DFT results

oxygen vacancy close to the interface between amorphous Al<sub>2</sub>O<sub>3</sub> and (-201) β-Ga<sub>2</sub>O<sub>3</sub>, z = 1.4 Å into amorphous Al<sub>2</sub>O<sub>3</sub>, with z = 0 at interface 1 | HISS (remark: one site in one model; a lower structure may be missing; the same calculation in HSE06 missed its lab check) | (+2/0) charge-state transition level above the valence-band edge of β-Ga<sub>2</sub>O<sub>3</sub> 4.63 eV
an O vacancy near the interface of amorphous SiO2 on β-Ga2O3(-201), 3.0 Å into the amorphous SiO2 from interface 1, at a site bonded to 2 Si | r2SCAN (remark: one site in one model; one charge is only metastable; not converged with the cell's size; the same calculation in HSE06 missed its lab check) | (+2/+1) charge-state transition level above the valence-band edge of β-Ga<sub>2</sub>O<sub>3</sub> 3.31 eV